r2SCAN+rVV10 predicts that the reaction [C4H3S]* + Ru(tmm)(CO)3 → [C4H3S]Ru(tmm)(CO)2* + CO (Ru(tmm)(CO)3 = tricarbonyl(trimethylenemethane)ruthenium) at a full inhibitor layer of thiophene (bound by thiophene → C4H3S* + ½ H2; 3.9 per nm²), less one molecule per cell, on pristine TiN(100) (slab cell with a surface area of 1.78 nm²) (remark: an unconfirmed saddle) has a reacting Ru-S distance at the transition state of 3.07 Å and a reacting Ru-C distance at the transition state of 2.81 Å. r2SCAN+rVV10 predicts that the reaction [C4H4S]* + Ru(tmm)(CO)3 → [C4H4S]Ru(tmm)(CO)2* + CO (Ru(tmm)(CO)3 = tricarbonyl(trimethylenemethane)ruthenium) at a full inhibitor layer of thiophene (bound by thiophene → C4H4S*; 2.5 per nm²), less one molecule per cell, on bare Ru(0001) (1.57 nm² cell) has a reacting Ru-S distance at the transition state of 3.64 Å and a reacting Ru-C distance at the transition state of 2.44 Å.